First-principles data

When InAgGeTe₄ (space group #82) is calculated with r2SCAN+rVV10, the principal component of the electric field gradient at the germanium site is -0.026 ×10²¹ V/m², the asymmetry parameter of the electric field gradient at Ge is 0.00, the modulus of the germanium nuclear quadrupole coupling e²Qq/h is 0.123 MHz, the frequency of the uppermost Ge NQR line is 0.021 MHz, the principal component of the electric field gradient at the tellurium site is 39.9 ×10²¹ V/m² and the asymmetry parameter of the electric field gradient at Te is 1. We ran DFT (r2SCAN) on Ga₄Ir₃NiY₂ (space group #115) and found that its ε2 at 3 eV excluding the intraband (Drude) term is 13 and its ε2 at 5 eV excluding the intraband (Drude) term is 7.5. We ran DFT (r2SCAN) on MgCu4Sn-type Ni₄MgGd and found that its ε2 at 0.5 eV excluding the intraband (Drude) term is 72, its ε2 at 0.75 eV excluding the intraband (Drude) term is 60, its ε2 at 1 eV excluding the intraband (Drude) term is 52, its ε2 at 1.25 eV excluding the intraband (Drude) term is 39, its ε2 at 1.5 eV excluding the intraband (Drude) term is 29 and its ε2 at 2 eV excluding the intraband (Drude) term is 16. We ran DFT (r2SCAN) on Ni₉EuGe₄ (space group #140) and found that its per-atom electron population of the occupied Eu(5d) states is 2.0, its Eu 5d-band center vs. EF (occupied states) is -3.66 eV, its per-atom electron population of the occupied Eu(4f) states is 6.8, its Eu 4f-band center vs. EF (occupied states) is -0.35 eV, its per-atom electron population of the occupied Ni(3d) states is 8.9 and its Ni 3d-band center vs. EF (occupied states) is -2.06 eV. When Ga₅InLa₁₂ (space group #71) is calculated with DFT (r2SCAN), the E_form is -0.47 eV per atom. We ran DFT (r2SCAN) on TaAmNa₅P₄ (space group #9) and found that its computed direct gap Eg^dir is 0.25 eV and its computed E_gap with SO coupling is 0.00 eV. When Mn(NH3)2Cl2 (space group C2/m) is calculated with hybrid DFT (HSE06), the computed direct gap Eg^dir is 5.03 eV. When Al₃ZnNi₄ (space group #123) is calculated with DFT (r2SCAN), the σ_abs/V for a small spherical nanoparticle in water at λ = 400–700 nm is 23 μm²/μm³ and the σ_abs/V for a small spherical nanoparticle in water at λ = 700–1350 nm is 7.3 μm²/μm³. We ran r2SCAN+rVV10 on InAgGeSe₄ (space group #82) and found that its principal component of the electric field gradient at the germanium site is 2.03 ×10²¹ V/m², its asymmetry parameter of the electric field gradient at Ge is 0.00, its modulus of the germanium nuclear quadrupole coupling e²Qq/h is 9.64 MHz, its frequency of the uppermost Ge NQR line is 1.61 MHz, its principal component of the electric field gradient at the selenium site is -26.8 ×10²¹ V/m² and its asymmetry parameter of the electric field gradient at Se is 0.97. We ran DFT (r2SCAN) on Y2Ag2Al (space group Immm) and found that its ε2 at 0.5 eV excluding the intraband (Drude) term is 65, its ε2 at 0.75 eV excluding the intraband (Drude) term is 41, its ε2 at 1 eV excluding the intraband (Drude) term is 43, its ε2 at 1.25 eV excluding the intraband (Drude) term is 35, its ε2 at 1.5 eV excluding the intraband (Drude) term is 24 and its ε2 at 2 eV excluding the intraband (Drude) term is 11. We ran DFT (r2SCAN) on ZnCaBa₂ (space group #123) and found that its Ba–Zn nearest-neighbor distance is 3.49 Å and its minimum Ca–Ca interatomic distance is 4.12 Å. We ran DFT (r2SCAN) on Sc2Cu2Zn3 (space group C2/m) and found that its 11 component of the elastic stiffness tensor in Voigt notation is 133 GPa, its 12 component of the elastic stiffness tensor in Voigt notation is 69.3 GPa, its 13 component of the elastic stiffness tensor in Voigt notation is 79.2 GPa, its 22 component of the elastic stiffness tensor in Voigt notation is 168 GPa, its 23 component of the elastic stiffness tensor in Voigt notation is 78.6 GPa and its 33 component of the elastic stiffness tensor in Voigt notation is 155 GPa. We ran r2SCAN+rVV10 on NaTl4In3Br8 (space group R-3m) and found that its per-atom electron population of the occupied Br(4p) states is 5.4 and its barycentre of the filled part of the Br 4p band referenced to the valence band edge Ev is -2.93 eV. When Zr₄InS₈ (space group #166) is calculated with r2SCAN+rVV10, the reflectivity (450 nm) is 40 %, the reflectivity (550 nm) is 29 %, the reflectivity (633 nm) is 25 % and the reflectivity (650 nm) is 25 %. When Zn₈CuPt₂ (space group #71) is calculated with DFT (r2SCAN) (remark: metallic, and in good metals electrons carry most of the heat), the K/μ is 4.40, the vl is 3.89 km/s, the speed of sound (transverse waves) is 1.63 km/s, the average sound velocity is 1.84 km/s, the characteristic Debye temperature Θ is 225 K and the theoretical minimum κL is 0.67 W/m-K. When V₅Ge₃ (space group #193) is calculated with DFT (r2SCAN), the unscreened plasma frequency is 1.52 eV, the vF,rms is 1.33 ×10⁵ m/s, the ρλ is 31.7 ×10⁻¹⁶ Ω m², the lowest free-carrier plasma energy is 1.47 eV, the maximum Drude plasma frequency is 1.61 eV and the resistivity scaling figure of merit ρλ for the best axis is 28.8 ×10⁻¹⁶ Ω m².